First-principles data

Ag2 Ba1 Bi2(100) slab (No. 129), thickness t = 9.9 Å by GGA-PBEsol -> DOS within ~0.2 eV of EF 0.470 states/eV per atom
Ga1 Hf3 N2 (No. 194), neutral C in an interstitial position (C_i), 48-atom supercell, referenced to the pure elements by GGA-PBEsol -> formation enthalpy 2.02 eV